Compound  System  Method  Remark  Result
hydroxylated monoclinic HfO2(-111), with 2.3 terminal OH and 2.3 bridging OH per nm²  reaction [C6H5N]H* + Ru(EtCp)2 → [C6H5N]Ru(EtCp)* + EtCpH (Ru(EtCp)2 = bis(ethylcyclopentadienyl)ruthenium) at a full inhibitor layer of aniline (bound by aniline + OH* → C6H6N* + H2O; 4.6 per nm²), 1.31 nm² cell  r2SCAN+rVV10  not checked against measurements; from a constrained structure, not a true saddle  transition-state energy relative to the separated reactants 9.92 eV; E_TS − E_IS, with the adsorbed state as initial state (IS) 10.55 eV
pristine W(110)  reaction C9H13O3Si* + H2 → SiPh(OMe)3 + H* at a full inhibitor layer of trimethoxy(phenyl)silane (bound by SiPh(OMe)3 → SiC9H13O3* + ½ H2; 1.3 per nm²), 1.48 nm² cell  RPBE//r2SCAN+rVV10  r2SCAN+rVV10 missed its lab check on layers' densities and losses; some of the layer's molecules broke further as it was packed  E_TS − E_IS, with the adsorbed state as initial state (IS) 0.59 eV; transition-state energy relative to the separated reactants 0.63 eV; reaction energy to the adsorbed products, relative to the separated reactants -1.11 eV; net reaction energy with reactants and products at infinite separation -0.80 eV; by-product desorption energy 0.31 eV